Within r2SCAN+rVV10, C10H6I2 (space group Cc) is found to have a shear modulus of 3.9 GPa, a Young's modulus of 10.5 GPa, a Poisson ratio of 0.35, a density of 2.61 g/cm³, a hydrostatic bulk modulus of 11.3 GPa and a universal anisotropy index of 13.

Within r²SCAN, La5Ni2Zn (space group I4/mcm) is found to have a log moment slope with log volume of 3.70 and a hydrostatic bulk modulus of 40.3 GPa.

BaCaGaF₇ (space group P2/c, No. 13) was studied in r2SCAN shifted to the HSE06 gap, where its onset of direct absorption at 1 per μm equals 8.85 eV, its calculated onset above band gap equals 0.32 eV, its onset of direct absorption at 10 per μm equals 9.76 eV, its direct absorption at 589 nm equals 0.00 per μm and its efficiency of an ideal solar cell 0.5 μm thick by direct absorption equals 0.0 %.

NiPtZnAl (space group F4̄3m, No. 216) was studied in r²SCAN, where its formation energy equals -0.65 eV/atom.

Li₃MnTi₂Se₆ (space group P1̄, No. 2) was studied in r²SCAN, where its distance to the next valence band of its spin equals 0.21 eV.

Within r2SCAN+rVV10, Tl₄GaBr₅ (space group I4/mmm, No. 139) is found to have an electron density of states mass of 0.92 m_e, an effective density of conduction states at 300 K of 2.2e+19 per cm³, a distance to the next conduction band of 0.05 eV, a hole mass of 0.61 m_e, a hole density of states mass of 1.3 m_e and an effective density of valence states at 300 K of 3.9e+19 per cm³.

Within r²SCAN, Ba4Nb4O11 (space group P4/mmm) is found to have a calculated band gap of 0.00 eV.

Within r2SCAN+U, CuNi₂TeO₆ (space group P1, No. 1) is found to have a bulk modulus of 170 GPa.